DFT results

bare Mo(110) surface, Xe atom (bonded to Mo of the surface) of reacted XeF2 (split into Xe (on Mo) and 2 × F (on Mo)), θ = 0.89 nm⁻² by r²SCAN+rVV10 (remark: other products may be lower) → distance from adsorbate Xe to the bonded surface Mo atom 3.21 Å, height h above the top non-H atom of the adsorbate-free slab 3.2 Å